rhombohedral barium titanate, Mo substituting for Ba (Mo$_{\mathrm{Ba}}$)
functional: DD-RSH-CAM
remark: this charge state isn't settled
minimum Mo–O interatomic distance in charge state +4: 1.63 Å
displacement of Mo from the lattice site in charge state +4: 1.19 Å
minimum Mo–O interatomic distance in charge state +3: 1.62 Å
displacement of Mo from the lattice site in charge state +3: 1.11 Å
minimum Mo–O interatomic distance in charge state +2: 1.96 Å
displacement of Mo from the lattice site in charge state +2: 1.16 Å